First-principles data

RuF5 + H → RuF4 + HF reaction with all species adsorbed on Ru(0001) by harmonic transition-state theory on rev-vdW-DF2 (remark: this method missed its lab check on barriers; probably too high; only an estimate, as no saddle converged) -> log10 k<sub>fwd</sub> (s⁻¹ per site, unit coverages) at 200 °C -1.4, log10 k<sub>fwd</sub> (s⁻¹ per site, unit coverages) at 300 °C 1.3, log10 k<sub>fwd</sub> (s⁻¹ per site, unit coverages) at 400 °C 3.1, lg(k<sub>rev</sub>/s⁻¹) at 300 °C, site-normalised, unit coverages 3.4
4H-CSi (space group P6<sub>3</sub>mc, no. 186), complex formed by substitutional N on the C site and an O interstitial defect, 4H polytype, charge -1, Cs symmetry, local vibrational mode: the highest of 2 found about its light atoms by DFT-r2SCAN (remark: further local modes may be missing) -> harmonic wavenumber shift Δν on substituting ¹⁸O for ¹⁶O at the defect's oxygen site -28.7 cm⁻¹
bare Au(111), ordered monolayer of the carboxylic acid C9H18O2 (R-COOH → RCOO* + ½ H2, R = octyl), 4.58 molecules per nm², 1 per cell by r2SCAN+rVV10 on rev-vdW-DF2 geometries (remark: not checked against measurements; without the herringbone reconstruction) -> monolayer formation energy per molecule from the uncoated substrate and the vapor (negative values favorable) -0.41 eV, work function of the surface without the monolayer 5.25 eV
the gas-phase reaction GeH3(tBu) → GeH2 + isobutane by transition-state theory on PBE0-D3(BJ) (remark: not checked against measurements) -> common logarithm of the unimolecular rate coefficient in the high-pressure limit (s⁻¹), 200 °C -12.1, common logarithm of the unimolecular rate coefficient in the high-pressure limit (s⁻¹), 300 °C -7.5, common logarithm of the unimolecular rate coefficient in the high-pressure limit (s⁻¹), 400 °C -4.3